Computed values

compound & symmetry & system & method & surface energy [J/m^2] \\
\hline
(010)-oriented intermetallic Y3Cu9Al2 surface & No. 71 & - & r2SCAN meta-GGA & 1.4 \\
(11-21)-oriented V5Si3N surface & No. 193 & - & r2SCAN meta-GGA & 2.5 \\
(100)-oriented cubic Sc3In surface & - & - & r2SCAN meta-GGA & 1.2 \\
(0001)-oriented tantalum(IV) selenide surface & No. 187 & - & r2SCAN+rVV10 & 0.2 \\
magnesium nickel hydride (MgNi3H6) & No. 146 & (11-29) surface, non-spin-polarized & r2SCAN meta-GGA & 0.8 \\
(110)-oriented orthorhombic calcium dichloride surface & No. 58 & - & r2SCAN meta-GGA & 0.3 \\
palladium indium silicide (Pd4InSi) & No. 62 & (102) surface & r2SCAN meta-GGA & 1.4 \\
(100)-oriented intermetallic BaCaPb surface & No. 62 & - & r2SCAN meta-GGA & 0.6 \\
FeAl3Si2 & Pbcn & (110) surface, no spin & r2SCAN meta-GGA & 1.3 \\
bismuth manganese scandium oxide (Bi2MnScO6) & No. 15 & (101) surface & r2SCAN meta-GGA & 0.9 \\
(210)-oriented γ′-Fe3NiN surface & - & - & r2SCAN meta-GGA & 1.9 \\
scandium cadmium nitride (Sc3CdN) & No. 221 & (100) surface & r2SCAN meta-GGA & 1.5 \\